Calculated properties

| Formula | Space group | Theory | Result |
|---|---|---|---|
| CsGdSiS4 | P2_12_12_1 | r²SCAN+rVV10 and HSE06 | largest longitudinal e 0.01 C/m²; largest longitudinal d 0.1 pC/N; largest shear d 2.6 pC/N; size of hydrostatic d 0.0 pC/N; largest longitudinal g 0.8 mV m/N; largest thickness coupling k2 0.0 % |
| Ba3Si6O9N4 | P3 | r2SCAN meta-GGA | largest longitudinal e 0.23 C/m²; largest longitudinal d 2.2 pC/N; largest shear d 4.3 pC/N; size of hydrostatic d 1.3 pC/N; largest longitudinal g 29.8 mV m/N; largest thickness coupling k2 0.6 % |
| MgCrTi(PO4)3 | R3c | r²SCAN+U and HSE06 | largest longitudinal e 0.19 C/m²; largest longitudinal d 1.2 pC/N; largest shear d 2.3 pC/N; size of hydrostatic d 0.6 pC/N; largest longitudinal g 14.1 mV m/N; largest thickness coupling k2 0.2 % |
| ordered Ga0.5Al0.5Sb | P-4m2 | r²SCAN+rVV10 and r²SCAN | largest longitudinal e 0.17 C/m²; largest longitudinal d 2.0 pC/N; largest shear d 3.6 pC/N; size of hydrostatic d 0.0 pC/N; largest longitudinal g 16.8 mV m/N; largest thickness coupling k2 0.2 % |
| Mg2MnO4 | P4122 | r²SCAN+U and HSE06 | largest longitudinal e 0.00 C/m²; largest longitudinal d 0.0 pC/N; largest shear d 0.3 pC/N; size of hydrostatic d 0.0 pC/N; largest longitudinal g 0.0 mV m/N; largest thickness coupling k2 0.0 % |
| MgZn2MnS4 (magnesium zinc manganese sulfide) | I-42m | r²SCAN and HSE06 | largest longitudinal e 0.22 C/m²; largest longitudinal d 3.1 pC/N; largest shear d 6.0 pC/N; size of hydrostatic d 0.0 pC/N; largest longitudinal g 44.8 mV m/N; largest thickness coupling k2 0.6 % |
| Mn3CrO8 (manganese chromium oxide) | P6_3mc | r²SCAN+U and HSE06 | largest longitudinal e 0.37 C/m²; largest longitudinal d 3.6 pC/N; largest shear d 9.9 pC/N; size of hydrostatic d 1.1 pC/N; largest longitudinal g 20.3 mV m/N; largest thickness coupling k2 0.3 % |
| CuZnGaSe3 | Cm | r2SCAN meta-GGA | largest longitudinal e 0.09 C/m²; largest longitudinal d 1.1 pC/N; largest shear d 2.0 pC/N; size of hydrostatic d 0.4 pC/N; largest longitudinal g 10.7 mV m/N; largest thickness coupling k2 0.1 % |
| RbBe2B2O4(BO3) | Pmn21 | r2SCAN meta-GGA | largest longitudinal e 0.18 C/m²; largest longitudinal d 1.6 pC/N; largest shear d 5.4 pC/N; size of hydrostatic d 1.5 pC/N; largest longitudinal g 33.0 mV m/N; largest thickness coupling k2 0.4 % |
| Mg4B6O12Se | I-43m | r2SCAN meta-GGA | largest longitudinal e 0.55 C/m²; largest longitudinal d 3.2 pC/N; largest shear d 5.5 pC/N; size of hydrostatic d 0.0 pC/N; largest longitudinal g 42.5 mV m/N; largest thickness coupling k2 1.4 % |
| K2SmP2S7 | C2 | r²SCAN+rVV10 and r²SCAN | largest longitudinal e 0.16 C/m²; largest longitudinal d 3.5 pC/N; largest longitudinal g 44.0 mV m/N; largest thickness coupling k2 0.6 %; largest shear thickness coupling k2 0.7 %; largest clamped film e31f 0.10 C/m² |
| LiTl3Mo2O8 (lithium thallium molybdenum oxide) | P6_3mc | r2SCAN meta-GGA | largest longitudinal e 0.96 C/m²; largest longitudinal d 32.4 pC/N; size of hydrostatic d 10.2 pC/N; largest longitudinal g 172 mV m/N; largest thickness coupling k2 11.9 %; largest shear thickness coupling k2 7.7 % |